Simulation summary

| Formula | Case | Theory | Remark | 298 K reaction enthalpy [eV] |
|---|---|---|---|---|
| reaction 3 Mo(PF3)6(g) + SiCl4(g) + 2 H2(g) → Mo3Si(s) + 18 PF3(g) + 4 HCl(g) | - | ωB97M(2) with measured sublimation enthalpies and rev-vdW-DF2's formation energy of the solid | the same calculation in ωB97M-V missed its lab check | 10.74 |
| reaction 3 AlH3(N(CH3)3)(g) + 1/2 [Cu(Me-amd)]2(g) → CuAl2(s) + AlH2(Me-amd)(g) + 3 N(CH3)3(g) + 7/2 H2(g) | Me-amd: N,N'-dimethylacetamidinate | ωB97M-V with measured sublimation enthalpies and rev-vdW-DF2's formation energy of the solid | this method missed its lab check | -1.24 |
| the reaction 3 [AlH(CH3)2]2(g) + 1/2 [ScBr3]2(g) → Al3Sc(s) + 3 Al(CH3)2Br(g) + 6 CH4(g) | - | ωB97M(2) with measured sublimation enthalpies and rev-vdW-DF2's formation energy of the solid | the same calculation in ωB97M-V missed its lab check | -1.84 |
| reaction Ru(C6H6)(tmm)(g) + 2 CH3OH(g) → Ru(s) + 5 C2H4(g) + 2 CO(g) | tmm: trimethylenemethane | ωB97M(2) with measured sublimation enthalpies | the same calculation in ωB97M-V missed its lab check | 2.14 |
| the reaction 1/2 [RhCl3]2(g) → Rh(s) + 3/2 Cl2(g) | - | ωB97M-V with measured sublimation enthalpies | this method missed its lab check | 0.31 |
| the reaction Ta(N(CH3)2)5(g) + 2 SiH4(g) → TaSi2(s) + 5 CH3NCH2(g) + 13/2 H2(g) | - | ωB97M-V with measured sublimation enthalpies and rev-vdW-DF2's formation energy of the solid | this method missed its lab check | 4.38 |
| the reaction TiBr4(g) + 5/2 [AlCl3]2(g) + 7/2 H2(g) → TiAl(s) + 4 AlBrCl2(g) + 7 HCl(g) | - | ωB97M-V with measured sublimation enthalpies and rev-vdW-DF2's formation energy of the solid | this method missed its lab check | 9.33 |
| the reaction Ni(CH2CHCH2)Cp(g) + 4 SiH3Cl(g) → NiSi2(s) + CpH(g) + CH3CHCH2(g) + 2 SiCl2(g) + 5 H2(g) | - | ωB97M(2) with measured sublimation enthalpies and rev-vdW-DF2's formation energy of the solid | the same calculation in ωB97M-V missed its lab check | 1.92 |